formula & space group & case & method & remark & average electron effective mass [m0] \\
\hline
LaNbO4 & P-4m2 & on the lattice of YNbO4 & DFT-PBEsol & - & 0.75 \\
Be3ZnO4 & Amm2 & - & PBE+U & - & 0.46 \\
GeSi2N4 & Pm & +2% biaxial strain in the (001) plane, other dimensions held & vdW-DF-cx & - & 0.40 \\
Ga2Al2SnO8 & C2/m & +1% uniaxial strain along [001] & DFT-PBE & - & 0.31 \\
rock-salt RbF & Fm-3m & -2% biaxial strain in the (110) plane & GLLB-SC & - & 0.53 \\
cubic LaAlO3 & Pm-3m & - & SCAN & - & 0.55 \\
Cd5ZnS5Se & P2 & ε = +3% along [001], all other strain components zero & DFT (LDA) & - & 0.09 \\
Mo2S3Se & - & two-dimensional structure & vdW-DF-cx & - & 0.54 \\
GaAl3As4 & Pm & under +1.5% shear between [001] and [100] & PBEsol+D3(BJ) & - & 0.10 \\
hafnium titanate & Pc & (001) plane strained biaxially by +1% & revPBE & - & 2.40 \\
CdInAlO4 & R3m & +2% uniaxial deformation along [0001] & TPSS & doubtful: the differences between the cells may be largely numerical noise or rounding & 0.20 \\
diiodine pentoxide & P2_1/c & (010) plane strained biaxially by -3% & DFT-PBEsol & - & 0.81 \\
YSc3GaN5 & Cm & - & DFT (LDA) & - & 0.27 \\
Cd3ZnS3Se & Pm & +0.75% uniaxial deformation along [010] & DFT (LDA) & - & 0.12 \\
NaLiB2F8 & Amm2 & -1% biaxial strain in the (010) plane & DFT-PBEsol & - & 0.67 \\
Pb2GeS2Se & P3m1 & - & DFT-PBEsol & - & 0.21 \\
SnWO5 & Pm & (001) plane strained biaxially by +0.8% & DFT-PBEsol & doubtful & 0.57 \\
natrite (soda ash) & - & ε_biax = +1.5% in the (001) plane, all other strains zero & PBEsol+D3(BJ) & - & 0.62 \\
LiAlH4 & I41/a & +2% uniaxial strain along [001] & PBE+D3(BJ) & - & 0.51 \\
Cd3Mg4S4Se3 & R3m & - & DFT (LDA) & - & 0.16 \\
Zr3Si5C8 & P-4 & - & MS2 & - & 0.51 \\
Ga4Cl7 & R-3m & at 6 GPa & DFT-PBEsol & - & 0.46 \\
Al2PAs & R3m & - & DFT (LDA) & - & 0.31 \\
MgLaYO4 & I4mm & - & DFT-PBE & - & 0.56 \\
B-tantala & - & under +6.75% shear between [001] and [010] & DFT-PBEsol & doubtful & 1.09 \\
tungsten sulfoselenide & - & two-dimensional structure, uniaxial ε = +1.5% along the shortest lattice translation & DFT-PBE & - & 0.31 \\
Ga3PAs2 & Cmc2_1 & using the Al3PAs2 cell parameters & DFT-PBEsol & - & 0.14 \\
YTaO4 & P-4m2 & - & DFT-PBEsol & doubtful & 0.66 \\
Ga4ScAlN6 & Cm & -2.4% uniaxial deformation along [001] & DFT-r2SCAN & - & 0.23 \\
Na2PdC2 & P-3m1 & at 10 GPa & DFT-PBEsol & - & 0.17 \\
Al2BN3 & P6_3mc & - & DFT-PBEsol & - & 0.50 \\
K3SbS4 & I-43m & - & LAK & - & 0.60 \\